amorphous In-Ga oxide (In:Ga = 1:1), In atom (bonded to 5 O; 3.84 Å from the defect) at an O vacancy (charge +2; the missing O was bonded to 1 In and 3 Ga; nearest metals In at 2.0 Å, Ga at 2.3 Å, Ga at 2.5 Å, Ga at 2.6 Å and Ga at 2.9 Å); r2SCAN (remark: such values missed their lab check, which had only other elements; a learned potential made the glass); ¹¹⁵In C_Q: 264 MHz; asymmetry parameter of the nuclear quadrupole interaction: 0.83
low-density a-InGaZnO₄ (ρ = 5.24 g/cm³), In atom (bonded to 5 O; to 6 O without the defect; 2.78 Å from the defect) at an O vacancy (charge 0; the missing O was bonded to 3 In and 1 Zn; nearest metals In at 1.5 Å, In at 2.0 Å, Zn at 2.8 Å, In at 2.8 Å and In at 3.3 Å); HSE06 on r2SCAN geometries (remark: such values missed their lab check, which had only other elements; a learned potential made the glass); ¹¹⁵In C_Q: 296 MHz
amorphous In-Ga-Zn oxide (In:Ga:Zn = 2:1:1), In atom (bonded to 5 O; 3.30 Å from the defect) at interstitial H (charge +1; as a hydroxyl; nearest metals Ga at 2.5 Å, In at 2.7 Å, In at 3.0 Å, In at 3.3 Å and Zn at 3.5 Å); LAK on r2SCAN geometries (remark: such values missed their lab check, which had only other elements; a learned potential made the glass); ¹¹⁵In C_Q: 223 MHz
amorphous oxide with a metal composition of In:Ga:Zn = 4:1:1, In atom (bonded to 6 O; to 5 O without the defect; 3.98 Å from the defect) at an O vacancy holding two H (charge 0; as two H on metals; the missing O was bonded to 4 In; nearest metals In at 2.2 Å, In at 2.2 Å, In at 2.2 Å, In at 2.3 Å and In at 3.7 Å); r2SCAN (remark: such values missed their lab check, which had only other elements; a learned potential made the glass; includes a lasting rearrangement of the glass); ¹¹⁵In C_Q: -179 MHz; asymmetry parameter of the nuclear quadrupole interaction: 0.52
amorphous oxide with a metal composition of In:Ga:Zn = 5:1:3, In atom (bonded to 6 O at 2.11 to 2.40 Å) (the lower in coupling of 2 such), non-defective cell, melt-quench realization 1; LAK on r2SCAN geometries (remark: such values missed their lab check, which had only other elements; a learned potential made the glass; the sign means little, as η is near 1); ¹¹⁵In C_Q: -45 MHz
amorphous In-Zn oxide (In:Zn = 1:3), In atom (bonded to 5 O and 1 H; to 6 O without the defect; 1.80 Å from the defect) at an O vacancy holding two H (charge 0; as two H on metals; the missing O was bonded to 3 In and 1 Zn; nearest metals In at 2.1 Å, Zn at 2.1 Å, In at 2.2 Å, In at 2.6 Å and Zn at 2.9 Å); r2SCAN (remark: such values missed their lab check, which had only other elements; a learned potential made the glass); ¹¹⁵In C_Q: -310 MHz; asymmetry parameter of the nuclear quadrupole interaction: 0.52
amorphous oxide with a metal composition of In:Ga:Zn = 10:1:1, In atom (bonded to 4 O; to 5 O without the defect; 2.33 Å from the defect) at an O vacancy holding two H (charge +2; as one H on metal and a hydroxyl; the missing O was bonded to 3 In; nearest metals In at 1.8 Å, In at 2.3 Å, In at 2.3 Å, In at 3.2 Å and In at 3.6 Å); HSE06 on r2SCAN geometries (remark: such values missed their lab check, which had only other elements; a learned potential made the glass); ¹¹⁵In C_Q: -301 MHz
amorphous In₂O₃ (a-In₂O₃), In atom (bonded to 5 O; 3.65 Å from the defect) at an O vacancy holding one H (charge +1; as H on metal; the missing O was bonded to 3 In; nearest metals In at 2.3 Å, In at 2.7 Å, In at 2.8 Å, In at 2.8 Å and In at 3.6 Å); HSE06 on r2SCAN geometries (remark: such values missed their lab check, which had only other elements; a learned potential made the glass); ¹¹⁵In C_Q: 194 MHz
amorphous In-Ga oxide (In:Ga = 3:1), In atom (bonded to 6 O at 2.14 to 2.40 Å), defect-free, quenched sample 4; r2SCAN with semicore states (remark: such values missed their lab check, which had only other elements; a learned potential made the glass); ¹¹⁵In C_Q: 117 MHz
amorphous oxide with a metal composition of In:Ga:Zn = 2:1:2, In atom (bonded to 5 O and 1 H; to 6 O without the defect; 1.81 Å from the defect) at interstitial H (charge -1; as H on metal; nearest metals Zn at 1.7 Å, In at 1.8 Å, In at 2.4 Å, In at 3.1 Å and Zn at 3.6 Å); LAK on r2SCAN geometries (remark: such values missed their lab check, which had only other elements; a learned potential made the glass; usually not the lowest form at this charge); ¹¹⁵In C_Q: 169 MHz
amorphous oxide with a metal composition of In:Ga:Zn = 4:2:3, In atom (bonded to 5 O; 3.21 Å from the defect) at interstitial H (charge -1; as H on metal; nearest metals Zn at 1.7 Å, In at 2.0 Å, Ga at 2.5 Å, Zn at 3.0 Å and In at 3.1 Å); LAK on r2SCAN geometries (remark: such values missed their lab check, which had only other elements; a learned potential made the glass; usually not the lowest form at this charge; includes a lasting rearrangement of the glass); ¹¹⁵In C_Q: 269 MHz
amorphous ternary oxide containing indium and zinc in a mole ratio of 5 to 1, In atom (neighbours O at 2.12, 2.13, 2.16, 2.18 and 2.34 Å; H at 1.98 Å; nearest metal In at 3.16 Å; 1.98 Å from the defect) at interstitial H (charge -1; as H on metal; nearest metals In at 2.0 Å, In at 2.0 Å, In at 2.7 Å, In at 3.1 Å and In at 3.2 Å); r2SCAN (remark: such values missed their lab check, which had only other elements; a learned potential made the glass; usually not the lowest form at this charge; includes a lasting rearrangement of the glass; the sign means little, as η is near 1); ¹¹⁵In C_Q: -148 MHz; asymmetry parameter of the nuclear quadrupole interaction: 0.98
amorphous oxide with a metal composition of In:Ga:Zn = 1:1:2, In atom (bonded to 6 O at 2.12 to 2.28 Å), non-defective cell, melt-quench realization 2; HSE06 on r2SCAN geometries (remark: such values missed their lab check, which had only other elements; a learned potential made the glass; the sign means little, as η is near 1); ¹¹⁵In C_Q: 142 MHz
amorphous oxide with a metal composition of In:Ga:Zn = 1:3:6, In atom (bonded to 6 O at 2.02 to 2.37 Å), non-defective cell, melt-quench realization 3; HSE06 on r2SCAN geometries (remark: such values missed their lab check, which had only other elements; a learned potential made the glass); ¹¹⁵In C_Q: -315 MHz